Computed values

Q: What does r²SCAN+rVV10 give for the reaction O-Hf(C5H5)(NMe2)2* + H2O → O-Hf(C5H5)(NMe2)(OH)* + HNMe2 (co-reactant's ligand exchange; following O-H* + HfCp(NMe2)3 → O-Hf(C5H5)(NMe2)2* + HNMe2; the grafted Hf is bonded to one O of the surface) on amorphous Ta2O5 with 4.7 OH groups per square nanometer (1.27 nm² simulation cell) (remark: not checked against measurements; one patch of a glass that a learned potential made; other bonds change too)?
A: The reaction energy with both reactants and products at infinite separation is 0.09 eV, the reaction energy excluding product desorption (separated reactants to adsorbed products) is -1.25 eV and the energy of desorption of the gaseous product is 1.34 eV.

Task: estimate the RPBE//rev-vdW-DF2 result for splitting of chemisorbed CH2N into adsorbed HCN and a hydrogen adatom on Al-terminated Al3Ta(110).
Answer: activation energy from the adsorbed reactant 1.58 eV

Task: estimate the r²SCAN + T-matrix and Boltzmann transport result for an Au atom occupying a Si lattice site (Au_{Si}) in 3C-SiC (neutral defect with 3 unpaired electrons) (remark: this method missed its lab check; leaves out scattering by the defect's spin or reorientation).
Answer: defect concentration nd that lowers κL by 10% at 300 K 2.7e+18 cm⁻³ and defect concentration nd that lowers κL by 50% at 300 K 4.4e+19 cm⁻³

Q: What does HSE06 on r²SCAN+rVV10 geometries give for Zn/Si co-substituted wurtzite AlN with cation-site fractions of 8.33% Zn and 8.33% Si ((0001)-oriented film at 0% biaxial strain, single Al40Zn4Si4N48 special quasirandom structure, lowest unconstrained polarization-switching path found for 48 formula units)?
A: The calculated band gap (at the transition state) is 4.40 eV.